{"compound": "bare amorphous HfO2 surface", "system": "reaction Ru(tmm)(CO)3 → Ru(tmm)(CO)2* + CO (Ru(tmm)(CO)3 = tricarbonyl(trimethylenemethane)ruthenium), 1.19 nm² supercell, gas pressure 10 Pa", "method": "transition-state theory on optB88-vdW//r2SCAN+rVV10", "remark": "r2SCAN+rVV10 missed its lab check on sticking probabilities; one patch of a glass that a learned potential made; the adsorbed molecule has a nearly broken bond", "lg(r_net / s⁻¹) per site, competing pathways excluded, T = 150 °C": -3.1, "lg(r_net / s⁻¹) per site, competing pathways excluded, T = 250 °C": -2.7, "lg(r_net / s⁻¹) per site, competing pathways excluded, T = 350 °C": -2.4, "lg(r_net / s⁻¹) per site, competing pathways excluded, T = 450 °C": -2.2}